Mg4HgS2Te3 [Cm] / DFT-PBEsol / V/N: 29.0 A^3/atom
ordered Hg0.5Zn0.5O [R-3m, no. 166], -2.4% (10-10) biaxial strain / DD-r²SCANH (remark: doubtful: a label or description may not fit the structure that was computed) / calculated band gap E_g: 2.85 eV
BaPt3Cu2 [P6/mmm] / PET-OMAD-S (machine-learned potential) / formation enthalpy: -0.44 eV/atom
Cs2PoI6 [Fm-3m, no. 225], +4.5% (110) biaxial strain / r²SCAN+D3(BJ) / strain-induced change in total energy: 12.59 meV atom⁻¹ / average of the two in-plane principal stresses (tension taken as positive): 0.869 GPa
C7H8N4Te [P2_1, no. 4] / EV93 / orientationally averaged effective hole mass (harmonic average): 5.169 m_e
Pd5Pt4 [C2/m, no. 12] / DFT (r2SCAN) / V/N: 15.1 A^3/atom
YCo2Sb2 [I4/mmm, no. 139] / DFT (r2SCAN) / calculated band gap E_g: 0.00 eV
Pt4CoNi [P4/nmm], +3% shear strain between [110] and [001] / EAM (force field) / strain-induced change in total energy: 3.538 meV atom⁻¹ / τ: 2.788 GPa
SrRu2O6 [P-31m, no. 162], +1.5% (11-20) biaxial strain / PET-OMAD-S+D3(BJ) (machine-learned potential) / strain-induced change in total energy: 2.028 meV atom⁻¹ / average of the two in-plane principal stresses (tension taken as positive): 1.738 GPa
NaCl-type SnSb / vdW-DF-C09 / D(E) averaged from about 0.2 eV below to about 0.2 eV above E_F: 0.449 states/eV per atom / mean carrier speed at the Fermi energy: 13.51 10⁵ m/s / G_Hill: 27.23 GPa / aggregate Young's modulus Y (VRH): 70.35 GPa / ν_H: 0.292 / longitudinal sound velocity v_l (polycrystalline): 3.675 km/s
C8H6N2O2Se4 [P-1, no. 2] / r²SCAN+D3(BJ)-ATM / orientationally averaged effective hole mass (harmonic average): 0.534 m_e
Ba2SrTlO [P4/mmm, no. 123] / HSEsol / V/N: 30.5 A^3/atom
Zn5HgSe3Te3 [P3m1, no. 156], P = 0.5 GPa / hybrid DFT (HSE06) / calculated lowest direct band-gap energy E_dir: 1.243 eV / median ħω of optical transitions: 5.490 eV
ZrS2 [P6_3mc, no. 186] / SCAN / orientationally averaged effective hole mass (harmonic average): 0.843 m_e
V2O5 [Pbam] / DFT (r2SCAN) / theoretical density: 3.176 g cm⁻³ / mean nearest-neighbour (NN) spacing: 1.697 angstrom / cell parameter a: 4.861 angstrom / unit cell dimension b: 12.11 angstrom / lattice parameter c: 3.231 angstrom / average nearest-neighbor distance at the 5-coordinate V site: 1.825 angstrom; vs expt.: V2O5 (shcherbinaite, Pmmn): density = 3.36 g/cm³ (synthetic)
Cd2Zn4S5Te [P3, no. 143] / GW (G0W0 from r²SCAN) / calculated band gap E_g: 2.81 eV
NaBiS2 [I4_1/amd, no. 141] / PET-OMAD-S (machine-learned potential) / total energy with respect to the R-3m structure: 20.83 meV atom⁻¹
ordered In0.4Ga0.6As [Cm, no. 8] / GFN1-xTB (tight binding) / frequency of the lowest Γ-point optical mode (negative values denote imaginary frequencies): 26.77 1/cm
InAl3BP5 [Cm, no. 8] / r²SCANh / calculated lowest direct band-gap energy E_dir: 1.848 eV
MgGa2SnO6 [R3, no. 146] / SevenNet-0 (machine-learned potential) / V/N: 10.9 A^3/atom
Cs2Te3 [Cmc2_1, no. 36], +2% [100] uniaxial strain, lateral dimensions fixed / DFT (r2SCAN) / orientationally averaged effective hole mass (harmonic average): 1.390 m_e / strain-induced change in total energy: 1.006 meV atom⁻¹ / applied uniaxial stress (σ > 0 for tension): 0.383 GPa
ordered Hf0.75Zr0.25S2 [R-3m, no. 166] / DFT (LDA) / calculated band gap E_g: 0.69 eV
Ti2FeCo2 [Immm, no. 71], uniaxial strain ε = -2% along [001] / SevenNet-l3i5 (machine-learned potential) / V/N: 13.5 A^3/atom
Sn3HfSSe7 [Cm, no. 8], uniaxial strain ε = +1% along [010] / r²SCAN+rVV10 / cell parameter a: 25.45 angstrom / unit cell dimension b: 3.821 angstrom / lattice parameter c: 6.599 angstrom / theoretical density: 5.963 g cm⁻³ / mean nearest-neighbour (NN) spacing: 2.670 angstrom / shortest center-to-vertex distance in the Sn coordination polyhedron: 2.679 angstrom
calcium-ferrite-type CaV2O4 / optB88-vdW (remark: doubtful: it includes the strain energy of another functional's geometry) / formation enthalpy: -2.92 eV/atom
Zr6RuCd2 [P-62m, no. 189] / SevenNet-l3i5 (machine-learned potential) / frequency of the lowest Γ-point optical mode (negative values denote imaginary frequencies): 40.57 1/cm
Pd2NiIn [P4/mmm, no. 123], lattice fixed to that of Pd2AuIn / PBEsol+DMFT / largest local d moment surviving at long times in the paramagnet: 0.845 μ_B / max. d-shell μ_inst: 1.054 μ_B / quasiparticle mass enhancement: 8.474
Ru2CoAl3 [P4/mmm, no. 123] / DFT-PBEsol / formation enthalpy: -0.62 eV/atom
HfTi2Pt4Sb4 [Ama2] / hybrid DFT (HSE06) / ΔE relative to the I-42m configuration: -3.137 meV atom⁻¹
SrSnN2O8 [C2/m, no. 12] / SevenNet-l3i5 (machine-learned potential) / bulk modulus B_0: 75 GPa
SrAg2SnS3Se [P2, no. 3] / hybrid DFT (HSE06) (remark: doubtful: it includes the strain energy of another functional's geometry) / ΔE relative to the P1 configuration: -0.046 meV atom⁻¹
ScP [Fm-3m, no. 225], lattice fixed to that of GaP / DFT (r2SCAN) / bulk modulus B_0: 156 GPa